Simulation summary

cubic barium magnesium platinum oxide (Ba₂MgPtO₆) in Fm3̄m, neutral barium monovacancy (V_Ba), 30 atoms/cell by DFT-PBEsol -> electronic density of states near the Fermi level (within about 0.4 eV) 0.698 states/eV per atom
tetragonal BaSr₂In intermetallic in P4mm by r2SCAN+SOC -> electronic density of states near the Fermi level (within about 0.4 eV) 0.918 states/eV per atom
fcc platinum, substitutional niobium (Nb_Pt), Nb doping level: 12.5% by hybrid DFT (HSE06) -> electronic density of states near the Fermi level (within about 0.4 eV) 0.697 states/eV per atom
cubic MoIr₇ intermetallic in Fm3̄m by SCAN -> electronic density of states near the Fermi level (within about 0.4 eV) 0.709 states/eV per atom
monoclinic Ta₂W₃S₅Se₅ in Cm, neutral antisite sulfur on the selenium sublattice (S_Se) (site 1 of 5), 30 atoms/cell by r2SCAN+D3(BJ)-ATM -> electronic density of states near the Fermi level (within about 0.4 eV) 0.223 states/eV per atom
monoclinic scandium rhodium phosphide (Sc₃Rh₇P₄) in C2/m, neutral scandium monovacancy (V_Sc) (14-fold site), 28 atoms/cell by vdW-DF-C09 -> electronic density of states near the Fermi level (within about 0.4 eV) 0.514 states/eV per atom
rhombohedral La₈Ge₃AsTe₄ in R3̄m, neutral germanium monovacancy (V_Ge), 32 atoms/cell by DFT (r2SCAN) -> electronic density of states near the Fermi level (within about 0.4 eV) 0.378 states/eV per atom
tetragonal TaW₈ intermetallic in I4/mmm, neutral antisite tantalum on the tungsten sublattice (Ta_W) (next to 8 W), 27 atoms/cell by hybrid DFT (HSE06) (remark: doubtful) -> electronic density of states near the Fermi level (within about 0.4 eV) 0.319 states/eV per atom